Simulation summary

[r2SCAN on r2SCAN+rVV10 geometries] amorphous ZnSnO3, reaction Sn-O + NH3 → Sn-NH2 + H-O of one molecule with one Sn-O bond, at one 2.03 Å bond picked as typical, with the attacked Sn bonded to 6 O, and the leaving O to 1 Zn and 2 Sn at angles of 106° and 128° to the bond (remark: the same calculation in r2SCAN+rVV10 missed its lab check on reaction energies; a learned potential made the glass; other bonds change too; the search is unsure in glasses with a metal; the energy may include a settling of the glass): ΔE_rxn (vs. free molecule + empty glass, negative = favourable) = 2.41 eV
[RPBE//rev-vdW-DF2] the reaction CH2OH* → CH2* + OH* on Al-terminated NiAl(100) (remark: not checked against measurements): reaction energy at infinite separation of the adsorbed species = -1.84 eV
[r2SCAN+rVV10//rev-vdW-DF2] the reaction Mo(PF3)6* → Mo(PF3)5* + PF3* on Mo/N-terminated β-Mo2N(001) (remark: this method puts whole depositions too far uphill): reaction energy at infinite separation of the adsorbed species = -2.92 eV
[HSE06-D3(BJ)//r2SCAN+rVV10] β-Si3N4(0001) with 6.0 NH2 and 6.0 NH per nm², etch step (*N)2(*NH)SiBr + HCl(g) → (*N)2(*NH)SiCl + HBr(g) (HCl replacing Br), 1.50 nm² cell (remark: not checked against measurements): E_rxn (non-interacting products minus non-interacting reactants) = 0.03 eV
[rev-vdW-DF2//r2SCAN+rVV10] (110) surface of silicon with one H atop every top-layer Si atom, etch step (*Si)(*SiH)2Si(OH) + OH(g) → Si-O-Si, with the radical bridging the two atoms whose bond has parted (OH• breaking the Si-Si chain bond), 1.25 nm² cell (remark: not checked against measurements): reaction energy from the separated reactants to the product = -2.18 eV
[HSE06-D3(BJ)//r2SCAN+rVV10] amorphous Si2N2O with 1.7 NH2, 3.4 OH and 3.4 NH per nm², etch step (*NH)2(*O)Si(OH) + HCl(g) → (*NH)2(*O)SiCl + H2O(g) (HCl replacing OH), at the Si that starts bonded to O at 1.62, O at 1.66, N at 1.70 and N at 1.73 Å, whose 1.62 Å bond breaks, 1.18 nm² cell (remark: not checked against measurements; its edge-sharing tetrahedra may be unusually reactive; one patch of a glass that a learned potential made; one site of one small amorphous model; the surface is metastable, as it has a lower form): E_rxn (non-interacting products minus non-interacting reactants) = 0.14 eV, adsorbed product complex energy with respect to the isolated reactants = -0.26 eV, E_des of the gaseous product = 0.40 eV
[RPBE//rev-vdW-DF2] decomposition of surface-bound SiF(CH₃)₃ to surface-bound Si(CH₃)₃ and fluorine adatom on Pt(111) (remark: not checked against measurements): reaction energy at infinite separation of the adsorbed species = 1.38 eV
[r2SCAN+rVV10//rev-vdW-DF2] cleavage of SiH₄* into SiH₃* + H* on a NiSi₂(111) slab terminated by Si and pre-covered by 5.2 CH₂CHCH₂ per nm², 1.15 nm² cell (remark: not checked against measurements; the surface itself rearranges; the layer has a lower arrangement that the search missed; the search may have missed a lower arrangement of the layer): reaction energy at infinite separation of the adsorbed species = -0.86 eV